Calculated properties

When the sodium aluminum germanide Na5Al32Ge4 (space group P-4m2) is calculated with r2SCAN+rVV10, the formation energy is 0.0 eV/atom.
We ran r2SCAN+U on ruthenium tetroxide (RuO4) (space group C2/c) and found that its formation energy is -0.4 eV/atom. In experiments on it, the formation enthalpy is -240 kJ/mol (monoclinic, 298 K).
When rutile-type ruthenium dioxide is calculated with r²SCAN, the formation energy is -1.2 eV/atom. Experiment gives RuO2 (P42/mnm) a formation enthalpy of -305 kJ/mol, or -1.054 eV/atom (tetragonal, 298 K).
When the V-Ni-Cu compound V3Ni13Cu2 (space group Cmmm) is calculated with r²SCAN, the formation energy is -0.1 eV/atom.
We ran HSE on Ba2YBiO6 (space group R-3) and found that its formation energy is -2.5 eV/atom.
When CaNb2O4 (space group Pnma) is calculated with r²SCAN, the formation energy is -2.7 eV/atom.
We ran r2SCANh on magnesium silicon arsenide (MgSiAs2) (space group Pna2_1) and found that its formation energy is -0.4 eV/atom.
When cobalt distannide (CoSn2) (space group I4/mcm) is calculated with r²SCAN, the formation energy is 0.1 eV/atom.